First-principles data

Q: What does PET-OMAD-S (machine-learned potential) give for NiRu7 (P-6m2, no. 187) (-1.5% (10-10) biaxial strain)?
A: The atomic volume is 12.8 Å³/atom.

Q: What does N12 give for La2Pd (R-3m, no. 166)?
A: The mean density of states in a window of roughly ±0.2 eV centred on E_F is 1.374 states/eV per atom and the ⟨v_F⟩ is 3.108 10⁵ m/s.

Task: estimate the MACE-MPA-0 (machine-learned potential) result for YPd5Al4 (P4/mmm, no. 123) (under uniaxial strain of +0.75% in the [100] direction).
Answer: elastic strain energy 0.162 meV/atom and axial stress under uniaxial loading (tensile positive) 0.439 GPa

Task: estimate the TASK result for HfSn3S7Se (R3m, no. 160).
Answer: CBM effective mass 0.43 m_e